Simulation summary

At the optB88-vdW//rev-vdW-DF2 level, CCCC(CF)O* on Al-terminated θ-CuAl₂(001) (remark: the same calculation in rev-vdW-DF2 missed its lab check; the surface itself rearranges) shows a formation energy referenced to gas-phase CH₄, H₂O, HF and H₂ of 7.92 eV. At the HISS level, Cl interstitial in 2:2:1 (In:Ga:Zn) amorphous In-Ga-Zn oxide (at a site where it rests at charge -1 as a chloride ion, with Cl bonded to In at 2.59 Å, In at 2.74 Å, Fermi level at the conduction band minimum, against ½Cl2) (remark: a learned potential made the glass; not checked against measurements; one site in one model) shows an E_form, charge state -1 of -2.01 eV. At the HISS level, one N atom replacing one O atom in amorphous In-Zn oxide (In:Zn atomic ratio 1:2) (at an O site originally bonded to Zn at 1.95 Å, Zn at 1.98 Å, In at 2.17 Å, In at 2.28 Å, Fermi level at the conduction band minimum, against ½N2 and ½O2) (remark: a learned potential made the glass; not checked against measurements, and a related check on crystals missed; a single hole may be bound too weakly; one site in one model) shows an E_form, charge state 0 of 4.90 eV. At the rev-vdW-DF2 level, adsorbed ZnBr on Mo(110) (remark: this method missed its lab check) shows an energy of formation from Zn(s), HBr(g) and H₂(g) of -2.13 eV. According to r²SCAN+rVV10//rev-vdW-DF2, adsorbed CH on Ru(101̄1) (remark: the same calculation in rev-vdW-DF2 missed its lab check) has a reaction energy of formation from gaseous CH₄ and gaseous H₂ of -0.06 eV. According to HISS, Cl interstitial in 3:1:1 (In:Ga:Zn) amorphous In-Ga-Zn oxide (at a site where it rests at charge -1 as a chloride ion, with Cl bonded to In at 2.60 Å, In at 2.65 Å, In at 2.85 Å, Fermi level at the conduction band minimum, against ½Cl2) (remark: a learned potential made the glass; not checked against measurements; one site in one model) has an E_form, charge state -1 of -1.55 eV. According to HSE06 (relaxed in HSE06), one excess H2O in molecular or dissociated (2 OH) form in a-InGaZnO₄ generated by melt quenching at 270 K/ps (at a site beside a void where it rests at charge 0 as two hydroxyls, with O bonded to Zn at 2.00 Å, Zn at 2.06 Å, Ga at 2.11 Å, and O bonded to Zn at 2.06 Å, In at 2.11 Å, Fermi level at the conduction band minimum, against water vapour) (remark: a learned potential made the glass; not checked against measurements, and a related check on crystals missed; without dispersion; one site in one model) has an E_form, charge state 0 of -1.13 eV. At the DFT-HSE06 level, substitutional F at the O site in a-InGaZnO with In:Ga:Zn = 5:1:6 (at an O site originally bonded to Zn at 1.90 Å, Zn at 1.93 Å, In at 2.09 Å, Fermi level at the conduction band minimum, against ½F2 and ½O2) (remark: a learned potential made the glass; not checked against measurements; one site in one model; includes a lasting rearrangement of the glass) shows an E_form, charge state +1 of -1.50 eV. According to optB88-vdW//rev-vdW-DF2, adsorbed CH₃NCH on the Ru/Si-terminated (110) surface of CsCl-type RuSi (remark: the same calculation in rev-vdW-DF2 missed its lab check) has a formation energy relative to CH₄(g), NH₃(g) and H₂(g) of 2.12 eV. According to r²SCAN+rVV10//rev-vdW-DF2, Ni(Me-amd) adsorbed on Si-terminated NiSi2(111) (Me-amd: N,N'-dimethylacetamidinate) (remark: the same calculation in rev-vdW-DF2 missed its lab check) has a formation energy w.r.t. Ni(s) + CH₄(g) + NH₃(g) + H₂(g) of 2.81 eV. According to RPBE//rev-vdW-DF2, Si/Ti-terminated Ti₅Si₃(0001) with adsorbed CHCC (remark: the same calculation in rev-vdW-DF2 missed its lab check; its magnetic state may differ from rev-vdW-DF2's; the program warned about an electronic state) has a reaction energy of formation from gaseous CH₄ and gaseous H₂ of 3.83 eV. According to rev-vdW-DF2, Pt(PF₃) adsorbed on Si-terminated PtSi(011) (axes b < a < c) (remark: this method missed its lab check) has a formation energy w.r.t. Pt(s) + HF(g) + PH₃(g) + H₂(g) of -2.77 eV. According to RPBE//rev-vdW-DF2, SiH₂N(C(CH₃)(NCH₃))(CH₃)/Ni(111) (remark: the same calculation in rev-vdW-DF2 missed its lab check) has a formation energy referenced to gas-phase CH₄, NH₃, SiH₄ and H₂ of 4.55 eV. At the RPBE//rev-vdW-DF2 level, atomic C adsorbed on Rh(111) precovered with 4.0 N per nm² (1.01 nm² cell) (remark: the same calculation in rev-vdW-DF2 missed its lab check on clean surfaces; the layer rearranges into a higher form than its reference, and a lower one may exist) shows a reaction energy of formation from gaseous CH₄ and gaseous H₂ of 2.08 eV and an adsorption energy difference from the bare surface (positive if weaker) of 0.31 eV. At the optB88-vdW//rev-vdW-DF2 level, N/Ti-terminated TiN(100) with adsorbed CH (remark: the same calculation in rev-vdW-DF2 missed its lab check) shows a reaction energy of formation from gaseous CH₄ and gaseous H₂ of 2.41 eV. According to RPBE//rev-vdW-DF2, Ti(C6H6) adsorbed on Al-terminated γ-TiAl(110) (remark: the same calculation in rev-vdW-DF2 missed its lab check; may include the slab's own magnetism) has an energy of formation from Ti(s), CH₄(g) and H₂(g) of 6.00 eV. At the DFT-HSE06 level, interstitial hydrogen near the interface between amorphous Al₂O₃ and the underlying amorphous In₃GaZn₂O₈ (5.8 Å into the amorphous Al2O3 from interface 1, bonded to 1 O at charge +1, bonded to 2 Al at charge -1, Fermi level at the VBM of amorphous In3GaZn2O8, against H2 molecules) (remark: one site in one model; not checked against measurements) shows an E_form(q = 0) of 2.58 eV. According to r²SCAN+rVV10//rev-vdW-DF2, SiClOCH₃ on Si-terminated NbSi₂(101̄2) (remark: the same calculation in rev-vdW-DF2 missed its lab check) has a formation energy, gas references CH₄, H₂O, SiH₄, HCl and H₂ of -1.31 eV. At the DFT-HSE06 level, N on O's site in amorphous In-Ga oxide (In:Ga = 1:1) (at an O site originally bonded to Ga at 1.85 Å, Ga at 1.88 Å, Ga at 2.04 Å, Fermi level at the conduction band minimum, against ½N2 and ½O2) (remark: a learned potential made the glass; not checked against measurements, and a related check on crystals missed; one site in one model) shows an E_form, charge state +1 of 4.74 eV and an E_form, charge state -1 of 3.83 eV. At the HSE06 (relaxed in HSE06) level, a peroxo species hosting self-trapped holes (charge state +2) in amorphous In-Ga-Zn-O (cation composition 10:1:1) (on atoms within a few Å of an O site at the top of the valence band, originally bonded to Zn at 1.91 Å, In at 2.09 Å, In at 2.11 Å, Fermi level at the conduction band minimum, against the perfect film) (remark: a learned potential made the glass; not checked against measurements, and a related check on crystals missed; one site in one model) shows an E_form, charge state +2 of 2.28 eV. According to RPBE//rev-vdW-DF2, Co(CH3C(CH2)CH3)(tmeda)Cl adsorbed on Al/Co-terminated CoAl(110) (tmeda: tetramethylethylenediamine) (remark: the same calculation in rev-vdW-DF2 missed its lab check; a bond is so stretched that an adsorbate may be little more than its pieces) has a formation energy (reference states: Co(s), CH₄(g), NH₃(g), HCl(g), H₂(g)) of 11.70 eV. According to DFT-r2SCAN, O interstitial in 5:1:3 (In:Ga:Zn) amorphous In-Ga-Zn oxide (at a site where it rests at charge 0 as a peroxide ion, with O bonded to Zn at 2.03 Å, In at 2.18 Å, In at 2.65 Å, and O bonded to In at 2.10 Å, In at 2.16 Å, Fermi level at the conduction band minimum, against ½O2) (remark: a learned potential made the glass; not checked against measurements, and a related check on crystals missed; one site in one model) has an E_form, charge state 0 of 0.98 eV and an E_form, charge state -2 of -0.04 eV. At the RPBE//rev-vdW-DF2 level, CH₃CHC on Si-terminated Mo₃Si(110) (remark: the same calculation in rev-vdW-DF2 missed its lab check) shows a reaction energy of formation from gaseous CH₄ and gaseous H₂ of 3.55 eV. At the DFT-r2SCAN level, Cl on O's site in amorphous In-Ga-Zn oxide (In:Ga:Zn = 1:1:4) (at an O site originally bonded to Zn at 1.97 Å, Zn at 1.97 Å, In at 2.08 Å, In at 2.48 Å, Fermi level at the conduction band minimum, against ½Cl2 and ½O2) (remark: a learned potential made the glass; not checked against measurements; one site in one model; includes a lasting rearrangement of the glass) shows an E_form, charge state +1 of 0.76 eV.